Task: estimate the HSE06-D3(BJ)//r²SCAN+rVV10 result for the reaction [C4H12NSi]* + Mo(CO)6 → [C4H12NSi]Mo(CO)5* + CO at a full inhibitor layer of bis(dimethylamino)dimethylsilane (bound by SiMe2(NMe2)2 + H* → SiC4H12N* + C2H7N; 2.1 per nm²) on amorphous SiO₂ with 4.1 OH/nm² (surface cell area 1.45 nm²) (remark: not checked against measurements; one patch of a glass that a learned potential made; the slab has a lower form).
Answer: transition-state level, with the zero of energy at the separated reactants 1.10 eV, ΔE‡ (from the adsorbed state) 1.69 eV, adsorbed-product state energy with respect to the isolated reactants 0.33 eV and reaction energy from the separated reactants to the separated products 0.34 eV